1. CHF₃ adsorbed on silicon (100)-(2×1) terminated with one H per dimer atom, coverage 0.85 × 10¹⁴ cm⁻², molecular state: ωB97M-V//r2SCAN+rVV10 (remark: not checked against measurements) adsorption energy (negative if bound) -0.22 eV
2. CH₃F on an a-HfO₂ surface with an OH density of 6.7 nm⁻², coverage 0.84 × 10¹⁴ cm⁻², molecular state: ωB97M-V//r2SCAN+rVV10 (remark: not checked against measurements; one small patch, and a learned potential made the glass) adsorption energy (negative if bound) -0.65 eV
3. HfCl4 adsorbed on α-cristobalite SiO2(101) with 4.9 Si-H per nm², coverage 0.61 per nm², intact: RPA@PBEsol//r2SCAN+rVV10 (remark: not checked against measurements) adsorption energy (negative if bound) -0.29 eV
4. cyclo[C(CH(CH3)2)CH2CH2C(CH3)CHCH] adsorbed on Ru(10-11): r2SCAN+rVV10//rev-vdW-DF2 (remark: the same calculation in rev-vdW-DF2 missed its lab check; some starts fell apart, so it may be short-lived) adsorption energy E_ads (negative = bound) -3.41 eV, formation energy relative to CH₄(g) and H₂(g) 6.42 eV
5. H₂O adsorbed at the fluorinated (0001) face of α-Al₂O₃, 15.3 bridging F per square nanometre, coverage 0.73 × 10¹⁴ cm⁻², molecular state: ωB97M-V//r2SCAN+rVV10 (remark: not checked against measurements) adsorption energy (negative if bound) -0.15 eV
6. MoCl5 adsorbed on Mo(110) precovered with 5.3 H per nm², 1.12 nm² cell: r2SCAN+rVV10//rev-vdW-DF2 (remark: the same calculation in rev-vdW-DF2 missed its lab check on clean surfaces; it may split as it lands) adsorption energy E_ads (negative = bound) -6.93 eV
7. CO on the (111) surface of rhodium precovered with 4.0 carbon atoms per nm², periodic surface cell of 1.01 square nanometres: rev-vdW-DF2 (remark: this method missed its lab check on clean surfaces) adsorption energy E_ads (negative = bound) -1.86 eV, weakening of adsorption relative to the clean surface (positive if weaker) 0.24 eV